DFT results

Compound & System & Theory & Remark & Energy barrier of the proposed pathway from the isolated adsorbed reactants [eV] \\
\hline
CH₃OH* + Cl* -> CH₃O* + HCl* on Mo (110) & - & optB88-vdW//rev-vdW-DF2 & the same calculation in rev-vdW-DF2 missed its lab check; probably too high; no saddle, and the path may rise further & 1.26 \\
NH₃* + O* → NH₂* + OH* over Ru(0001) at an O precoverage of 7.9 per nm² & cell cross-section 1.02 nm^2 & RPBE//rev-vdW-DF2 & a lower minimum lies just before the saddle; no saddle was found on the path & 1.20 \\